At the DFT-r2SCAN level, N on O's site in rutile SnO2 (P42/mnm) (net spin 0 μB at charge +5 and 1 μB at charge +4) (remark: it has rearranged away from the named sites; the same atoms are lower as another defect; an unsure charge correction; one charge would lose its carrier to a band; such energies were too low in their lab check) shows a vertical photoluminescence energy for electron capture at charge +5 of 0.91 eV and an E_opt (vertical), hole photoionization to the valence band from charge +5 of 0.87 eV.
At the HSE06 ΔSCF on r2SCAN geometries level, a Ga atom (neighbours O at 1.81, 1.86, 1.89 and 1.89 Å; nearest metal Zn at 3.06 Å) in amorphous In-Ga-Zn oxide (In:Ga:Zn = 2:1:3) (defect-free, quenched sample 6) (remark: not checked against measurements; a learned potential made the glass) shows a Ga 2p binding energy relative to the average for gallium in the defect-free film of 0.35 eV.